Calculated properties

Within PET-OMat-S+D3(BJ) (machine-learned potential), WSeTe in P-6m2, No. 187 ((0001) in-plane biaxial strain of +3%) is found to have a mean atomic volume of 23.1 A^3/atom.
Within DFT (PBE), MoVC2 in P-3m1, No. 164 is found to have a mean atomic volume of 10.0 A^3/atom.